Simulation summary

According to r2SCAN molecular dynamics, the recoil ejection of Ru from the surface of Ru(0001), with a quarter layer of O in hcp hollows (2×2) (kick along the outward normal to the Ru atom, which has 10 Ru-Ru and 1 Ru-O bonds to the surface and lies 1.14 Å below the highest atom, 1.01 nm² cell at 0 K, one trajectory after a recoil of 9.66 eV) has a kinetic energy of the Ru along the normal (at 127.47 fs) of 1.20 eV and a kinetic energy of the Ru along the normal (at 163.47 fs) of 0.85 eV.